Computed values

- wurtzite GaN (P63mc), As on N's site next to interstitial H, charge 0, spin 1/2, about Cs symmetry, nucleus: N with 4 Ga at 1.94 to 1.95 Å, 4.82 Å from the atom with the most spin, mean of 2 alike: DFT-HSE06 (remark: this charge is never the stable one) ¹⁴N Fermi contact hyperfine constant 3.27 MHz, nitrogen-14 anisotropic hyperfine parameter (A∥ − a)/2 0.19 MHz, ¹⁴N NQCC -0.12 MHz, asymmetry parameter of the electric-field-gradient (EFG) tensor 0.74, atomic spin population (Voronoi partitioning) 0.005 electrons, atomic s spin population ρ_s (PAW sphere) 0.001 electrons
- wurtzite AlN (P63mc), Ca on Al's site next to Mg on Al's site, charge 0, spin 1, about Cs symmetry, nucleus: N with 4 Al at 1.86 to 1.90 Å, 2.79 Å from the atom with the most spin, mean of 2 alike: DFT-HSE06 (remark: the ground state is unsure) ¹⁴N Fermi contact hyperfine constant 1.78 MHz, nitrogen-14 anisotropic hyperfine parameter (A∥ − a)/2 1.73 MHz, atomic spin population (Voronoi partitioning) 0.060 electrons, atomic s spin population ρ_s (PAW sphere) 0.002 electrons, integrated p spin density inside the atomic PAW sphere 0.045 electrons